First-principles data

* ilmenite-type LiAsO3, neutral As-site vacancy, 40-atom simulation cell: PBEsol+D3(BJ) total spin magnetic moment of the cell 5 μB, maximum local spin moment 0.400 μB